First-principles data

Calculations on conversion of surface-bound cyclo[CH(O)CHCHCHCHCH] to cyclo[CCHCHCH(O)CHCH] by O adatoms, with OH* as co-product, on Ir(100) with rev-vdW-DF2 (remark: not checked against measurements) yield a reaction energy (each species adsorbed separately) of -0.08 eV.
With ωB97X-D3(BJ), we obtain for the transition state of the gas-phase reaction Al(CH3CH(CH3)O)(CH3)2 + Si(OH)3(Si(OH)3) → Al(CH3CH(CH3)O)(Si(OH)3)(CH3) + Si(OH)3(CH3) (singlet path, step 2 of 2; second reactant: a molecular model of an oxygen vacancy, which is an Si-Si bond; surface modeled: silica) (remark: another of the model's groups binds in the highest saddle, which may lie too low) a magnitude of the imaginary frequency of 107 cm-1, a Al-O distance (shorter additional bond between the two reactants) of 1.99 Å, a Al-O Mayer bond order (shorter additional bond between the two reactants) of 0.46, a Al-O distance (longer additional bond between the two reactants) of 2.17 Å, a Al-O Mayer bond order (longer additional bond between the two reactants) of 0.33 and a Al-Si distance (additional bond between the two reactants) of 3.03 Å.
Calculations on the SiF3-CF3 cluster (modelling a low-k film, as deposited or after a plasma) undergoing Si-C bond cleavage by HF in water (3 further explicit waters, etchant at 1 mol/L, associative path) with ωB97M-V/C-PCM//B3LYP-D4 (remark: this method missed its lab check) yield a Gibbs energy of the reactant complex relative to the separated reactants (25 °C) of 39.9 kJ/mol, a Gibbs energy of the intermediate relative to the separated reactants (adduct, 25 °C) of -33.0 kJ/mol, a Gibbs energy of the second transition state relative to the separated reactants (Si-O forms, Si-C breaks and H transfer, 25 °C) of 74.3 kJ/mol and a Gibbs energy of the product complex relative to the separated reactants (25 °C) of -136.3 kJ/mol.
Calculations on a surface Cu atom (bonded to O; 1.2 Å below the adsorbate-free surface's top heavy atom) beside reacted AlMe2(OiPr) (split into C4H10AlO (on Cu and O) and CH3 (on O)) on pristine Cu2O (111) facet (coverage 0.81 per nm²) with r2SCAN+rVV10 (remark: another termination may be more stable; the surface is metastable, as it has a lower form; includes a rearrangement of the slab; other products may be lower) yield a bond length Cu-O of 1.98 Å.
With HSE06-D3(BJ)//r2SCAN+rVV10, we obtain for the etch step (*Ge)2(*GeH)Ge(OH) + H2O(g) → (*Ge)2Ge(OH)2 + *GeH2 (H2O breaking the Ge-Ge dimer bond) on Ge(100)-(2×1) surface with one OH and one H per dimer (all OH on the same side of the dimer row) (at the Ge that starts bonded to O at 1.80, Ge at 2.44, Ge at 2.45 and Ge at 2.51 Å, whose 2.51 Å bond breaks, 1.28 nm² cell) (remark: its k-points omit Γ, so the gap may be too wide) a theoretical gap of the thin slab with its surface states (before the step) of 1.77 eV, a highest occupied level of the slab (before the step, relative to vacuum) of -5.32 eV, a lowest unoccupied level of the slab (before the step, relative to vacuum) of -3.55 eV and a theoretical gap of the thin slab with its surface states (with the products adsorbed) of 1.84 eV.
With rev-vdW-DF2, we obtain for outward chlorine transport at the WSi2(112) surface (tetragonal phase, Si termination) (1.2 Cl atoms/nm², from its most stable site 2.15 to 4.3 Å deep to that on the surface) (remark: not checked against measurements; metastable, as a structure with a displaced host atom lies lower; the saddle leads to a state with a displaced host atom; not the effective barrier, as the route passes a lower minimum that would trap the atom) an energy of the saddle point relative to the starting site (without zero-point energy) of 0.15 eV.
With binary-encounter-Bethe (BEB) theory on G0W0 levels//ωB97X-D3(BJ), we obtain for gaseous HfCp2Me (name: bis(cyclopentadienyl)(methyl)hafnium) (remark: not checked against measurements) an electron-impact ionization rate coefficient (Maxwellian electrons, kT = 2 eV) of 2.9e-15 m³/s, an electron-impact ionization rate coefficient (Maxwellian electrons, kT = 3 eV) of 1.4e-14 m³/s, an electron-impact ionization rate coefficient (Maxwellian electrons, kT = 5 eV) of 6.5e-14 m³/s and an electron-impact ionization rate coefficient (Maxwellian electrons, kT = 10 eV) of 2.7e-13 m³/s.
Calculations on a C substitutional on O (CO) in baddeleyite (zirconium dioxide) (on the O site with 3 Zr neighbours at a mean 2.09 Å, net spin 2 μB at charge +2 and 1 μB at charge +1, in a metastable form at charge +1) with DFT-r2SCAN (remark: one charge is never the lowest (negative U); the spin is unsure; such energies were too low in their lab check) yield a vertical emission energy if radiative (electron capture at charge +2) of 0.92 eV and a vertical photoionization energy (electron release from charge +1) of 2.86 eV.
With RPBE on rescaled rev-vdW-DF2 geometries, we obtain for one Ir atom filling a single Ta vacancy 1.3 Å beneath the Al-terminated (110) facet of Al3Ta (remark: the same calculation in rev-vdW-DF2 missed its lab check on pure metals) a substitution energy (Ir taken from solid Ir, Ta returned to solid Ta) of -0.01 eV and a segregation energy (from the like site 4.0 Å deep, negative if this site is favored) of 0.17 eV.
With DFT-HSE06, we obtain for Li on In's site in zinc-blende InSb in F-43m a distance from the Li atom to its nearest neighbour, Sb (charge -2) of 2.62 Å and a displacement of the Li atom from the lattice site (charge -2) of 0.22 Å.
With HSE06-D3(BJ)//r2SCAN+rVV10, we obtain for the ligand transfer F* + CH3COOH → CH3COO* + HF, which hands CH3COO to a top Hf atom (originally bonded to 5 F and 3 O) on fluorinated monoclinic HfO2(-111) surface at a F coverage of 18.3 nm⁻² (1.31 nm² cell) (remark: r2SCAN+rVV10 missed its lab check on barriers; a lower path may exist; other bonds change too; the saddle may be that of another motion; the starting site has a lower form; the surface is metastable, as it has a lower form) an activation barrier (from the adsorbed state) of 1.79 eV, a transition-state energy (relative to the separated reactants) of 0.30 eV and a reverse barrier (from the adsorbed products) of 0.84 eV.
With r2SCAN+rVV10//rev-vdW-DF2, we obtain for the reaction Cu(P(CH3)3)(acac)* → Cu(P(CH3)3)* + acac* on Al-terminated θ-CuAl2(001) precovered with 1.6 acac per nm² (1.83 nm² cell, acac: acetylacetonate) (remark: the same calculation in rev-vdW-DF2 missed its lab check on clean surfaces' barriers; the layer rearranges into a higher form than its reference, and a lower one may exist; only an estimate, as no saddle converged; the clean surface's value is doubtful) an energy of the transition state less that on the clean surface, both relative to the gas of 0.07 eV.
Calculations on a H–Zn defect pair (H_i–Zn_Al) in α-aluminum oxide in R-3c, rhombohedral (charge +2, spin 1, about C1 symmetry, nucleus: O with 3 Al at 1.91 to 2.00 Å, with the most spin) with DFT-HSE06 yield an isotropic ¹⁷O hyperfine coupling a of -27.5 MHz, an axial ¹⁷O hyperfine coupling b (A∥ = a + 2b) of -60.8 MHz, a quadrupole coupling eQVzz/h of ¹⁷O of -12.7 MHz, a field-gradient asymmetry η of 0.14, a net spin on the atom (in its Voronoi cell) of 0.804 electrons and a net s spin on the atom (in its PAW sphere) of 0.013 electrons.
Calculations on Ru(CO)4 adsorbed on Ru(0001) precovered with 3.9 CO per nm² (1.02 nm² cell) with r2SCAN+rVV10//rev-vdW-DF2 (remark: the same calculation in rev-vdW-DF2 missed its lab check on clean surfaces; a ligand is bound by another atom than usual; an adsorbed state may be short-lived; it may split as it lands) yield a change in adsorption energy from the clean surface (positive if weaker) of 0.12 eV.
With r2SCAN on r2SCAN+rVV10 geometries, we obtain for a free-standing (0001) film of 7 cation layers cut from wurtzite (P63mc) AlN (2×2 cell, with 3 × (OH⁻ added on the positive face and H⁺ added on the negative face), doped with 1 Ga for Al per 33 Å² cell, dopants in the outermost cation layer at the polarization's negative face) (remark: not checked against measurements) a solution energy (taking up wurtzite GaN and giving off wurtzite AlN) of -0.033 eV per Ga.
Calculations on a surface Ti atom (bonded to 9 Ti, and to 2 N of the adsorbate; 0.2 Å above the adsorbate-free surface's top heavy atom) beside the adsorbed product of the step N2H4 → NHNH2* + H* (N2H4 dissociates at a bond to H) on adsorbate-free Ti (0001) facet (coverage 0.84 per nm²) with r2SCAN on r2SCAN+rVV10 geometries (remark: the product may have lower forms) yield a Bader charge of Ti (ground state) of 0.31 e and a Bader charge of Ti (with the core hole, counting its charge) of -0.26 e.
Calculations on an O atom (bonded to 2 Ga and 1 Zn at 1.86 to 1.94 Å) in Ga-Zn-O in the amorphous phase (Ga:Zn at. ratio 1:2) (defect-free, quenched sample 6) with LAK on r2SCAN geometries (remark: such values missed their lab check; a learned potential made the glass) yield a quadrupole coupling C_Q of ¹⁷O of 4.74 MHz.
With ωB97X-D3(BJ), we obtain for gaseous Fe(CO)4(NMe3)⁺ (doublet, cation of: tetracarbonyl(trimethylamine)iron) a largest C-Fe-N angle of 166 degrees.
Calculations on the band of the Si-O stretch of OH bonded to Si (the 2nd highest in wavenumber of 3 such; one mode per cell) at the reacting site after the step (O)2Hf(NEtMe)2* + H2O → (O)2Hf(NEtMe)(OH)* + HNEtMe (earlier: Hf(NEtMe)4 binds at O-H and loses NEtMe as HNEtMe, then the grafted group loses NEtMe as HNEtMe to another O-H) on OH-terminated amorphous SiO2 (4.1 OH nm⁻²) (1.5 nm² cell) with r2SCAN+rVV10 (remark: one small patch, and a learned potential made the glass; the product may have lower forms) yield a mean length of the stretching bonds of 1.595 Å, a Cartesian force constant between the bond's two atoms (along the bond) of 31.6 eV/Å² and a share of the named motion in the band of 76 %.
Calculations on a Ta atom (bonded to 5 F, and to O of the surface) of intact adsorbed TaF5 on OH/H-terminated Si(100)-(2×1) (one of each per dimer, all OH on the same side of the dimer row) (coverage 0.85 per nm²) with r2SCAN on r2SCAN+rVV10 geometries (remark: the surface is metastable, as it has a lower form) yield a Bader charge of Ta (ground state) of 3.14 e.
Calculations on HfO2 in the tetragonal P42/nmc phase with 9.38% scandium and 9.38% phosphorus substitution on the cation sublattice (stress-free, one quasi-random Hf26Sc3P3O64 cell) with DFT-PBEsol (remark: the same calculation in r2SCAN+rVV10 missed its lab check; the tetragonal cell is distorted, and is tetragonal only on average) yield an energy relative to the polar Pca21 phase of -118.4 meV per formula unit.
Calculations on Si3Ge (P-4m2) with Pb on 3.12% of the Ge sites (3.8×10²⁰ cm⁻³) (ordered alloy, periodic array of neutral dopants, at the undoped r2SCAN lattice, no spin-orbit coupling) with DFT-r2SCAN (remark: not checked against measurements) yield a band velocity relative to the undoped band's (corrected for the array's band folding, conduction band, at the level that one electron per dopant would reach) of 1.01, a spectral weight kept by the unfolded band (conduction band, at the level that one electron per dopant would reach) of 99 %, a share of the band on Pb (conduction band, at the level that one electron per dopant would reach) of 1.9 % and a share of the band on the replaced atom before doping (conduction band, at the level that one electron per dopant would reach) of 1.3 %.
Calculations on gaseous MgH(OH) (name: hydrido(hydroxo)magnesium) with binary-encounter-Bethe (BEB) theory on G0W0 levels//ωB97X-D3(BJ) (remark: not checked against measurements) yield an electron energy at the peak of the ionization cross section of 65 eV.
Calculations on HfO2 (Pca2₁) doped with Ti at 12.5% of the cation sublattice ((111) film at 0% biaxial strain, one quasi-random Hf28Ti4O64 cell, lowest unconstrained path found for polarization reversal in 32 formula units) with DFT-r2SCAN (remark: not checked against measurements; the saddle is unconfirmed) yield a switching barrier of 26.0 meV per formula unit.